BaBiN3 in Pm-3m | GGA-PBEsol | compression modulus: 97 GPa
Ge4SSeTe2 in Fmm2 | MS-B86bl | calculated band gap: 0.0 eV
ordered Hf0.2Ti0.8N in I4/mmm, +0.75% uniaxial strain along [110] | r²SCAN | near-Fermi-level density of states (DOS, window half-width ≈ 0.2 eV): 0.416 states/eV per atom | total energy per atom referenced to zero strain: 0.972 meV atom⁻¹ | stress along the uniaxial loading direction (positive for tension): 3.894 GPa
Mg5Y in P6/mmm | MACE-MPA-0 (machine-learned potential) | E − E(Cmmm): 61.29 meV atom⁻¹